Simulation summary

r2SCAN meta-GGA predicts that RbNb(AsO4)2 (C2/m) has a formation energy of -1.93 eV/atom.
optB86b-vdW gives tetragonal bismuth oxychloride (P4/nmm, #129) a formation energy of -1.46 eV/atom. As measured, it has a formation enthalpy of -366.9 kJ/mol (298.15 K).
r2SCAN+U gives the potassium cobalt oxide KCoO2 (P212121, #19) a formation energy of -1.40 eV/atom.
r2SCAN meta-GGA predicts that the neptunium iridium silicide Np2Ir2Si (I4/mmm, #139) has a formation energy of -0.34 eV/atom.
r2SCAN meta-GGA gives the calcium lanthanum fluoride CaLaF5 (I-4m2, #119) a formation energy of -4.32 eV/atom.
r2SCAN meta-GGA gives I3N2NaSr4 (R-3m, #166) a formation energy of -1.32 eV/atom.
r2SCAN+U gives BaFe(SO4)2 (C2/m) a formation energy of -2.08 eV/atom.
DFT (PBE) predicts that niobium tetrachloride (NbCl4) (Immm, #71) has a formation energy of -1.35 eV/atom. As measured, NbCl4 (orthorhombic) has a formation enthalpy of -694.5 kJ/mol (298 K).
r2SCANh predicts that the barium hafnium tin oxide Ba3Hf2SnO9 (P-3m1, #164) has a formation energy of -3.29 eV/atom.
r2SCAN meta-GGA gives half-Heusler LiMgSb (F-43m, #216) a formation energy of -0.49 eV/atom.
r2SCAN meta-GGA gives the Zr-Fe-Co-Zn compound Zr6Fe14Co8Zn (R3m, #160) a formation energy of -0.18 eV/atom.
DFT (PBE) predicts that B2F2O3Pb (P31m, #157) has a formation energy of -2.38 eV/atom.
r2SCAN+rVV10 gives the copper cobalt chloride Cu2CoCl6 (Pnnm, #58) a formation energy of -0.86 eV/atom.
r2SCAN meta-GGA gives silver hydrosulfide (AgSH) (P212121, #19) a formation energy of -0.14 eV/atom.
r2SCAN+rVV10 predicts that BrNaTeYb (P4/mmm, #123) has a formation energy of -1.74 eV/atom.
r2SCAN+rVV10 gives basic mercuric sulfate (Hg3O2(SO4)) (P-1, #2) a formation energy of -0.94 eV/atom. When Hg3O2(SO4) (schuetteite, P3121) is measured, the formation enthalpy is -932.4 kJ/mol (298.15 K).
DFT (PBEsol) predicts that the Co-Rh-Be compound CoRhBe2 (Fm-3m, #225) has a formation energy of -0.45 eV/atom.
r2SCAN meta-GGA gives In2LiSbTe2 (I-4m2, #119) a formation energy of -0.60 eV/atom.
r2SCAN meta-GGA predicts that the Sc-Mg-Hg compound ScMgHg2 (Fm-3m, #225) has a formation energy of -0.43 eV/atom.
r2SCAN meta-GGA predicts that the W-Fe-Co-Al compound WFe2Co3Al4 (R-3m, #166) has a formation energy of -0.34 eV/atom.
r2SCAN meta-GGA predicts that BaS·8H2O (Amm2, #38) has a formation energy of -1.11 eV/atom.
r2SCAN meta-GGA gives the indium gallium telluride InGaTe5 (I-4, #82) a formation energy of -0.31 eV/atom.
r2SCAN meta-GGA gives the Sc-Zr-Co-In compound ScZr7Co16In8 (Fm-3m, #225) a formation energy of -0.30 eV/atom.
HSE06 hybrid DFT gives Li6ZnON2 (R-3m) a formation energy of -0.81 eV/atom.